Simulation summary

[rev-vdW-DF2//r2SCAN+rVV10] RuAl(110) with a terrace F coverage of 1.0 nm⁻², etch step *RuF + *F → RuF2(g) (the Ru is an adatom, and takes F from the terrace), 1.00 nm² cell (remark: not checked against measurements; its electronic state is in doubt; r2SCAN+rVV10's magnetism here may be an artefact): reaction energy (to the adsorbed product in its lowest form found) = 0.01 eV
[rev-vdW-DF2] reaction Rh(CH2CHCHCH2)(Cp)* + O* → Rh(Cp)* + CH2CHCH(CH2)O* on Rh(100) (remark: this method puts whole depositions too far uphill; an adsorbate's ring lies on the surface, and has nearly left its metal): reaction energy (each species adsorbed separately) = 0.31 eV
[RPBE//rev-vdW-DF2] reaction HiPr-amd* → iPr-amd* + H* on Al-terminated NiAl(100), HiPr-amd: N,N'-diisopropylacetamidine, iPr-amd: N,N'-diisopropylacetamidinate (remark: not checked against measurements): reaction energy (each species adsorbed separately) = -0.81 eV
[RPBE//r2SCAN+rVV10] amorphous Si3N4 with 4.3 F and 4.3 NH per nm², etch step (*N)2SiF2 + H(g) → (*N)SiHF2 + *N• (H• breaking the Si-N back bond, from the Si side; once the site has reacted with 1 HF), at a site with one Si that starts bonded to F at 1.58, F at 1.58, N at 1.72 and N at 1.74 Å, whose 1.74 Å bond breaks, 1.16 nm² cell (remark: not checked against measurements; its edge-sharing tetrahedra may be unusually reactive; one patch of a glass that a learned potential made; one site of one small amorphous model; the surface is metastable, as it has a lower form): reaction energy (from the separated reactants to the product) = -0.11 eV
[rev-vdW-DF2] reaction Zr(CH3CH(CH2)CH3)CpCl2* + H* → ZrCpCl2* + CH3CH(CH3)CH3* on Al-terminated D023-ZrAl3(110) (remark: this method puts whole depositions too far uphill): reaction energy (each species adsorbed separately) = -0.99 eV
[optB88-vdW//rev-vdW-DF2] surface reaction SiF₄_ads → SiF₃_ads + F_ads on single-crystal Ir(100) (remark: not checked against measurements): reaction energy (each species adsorbed separately) = 0.17 eV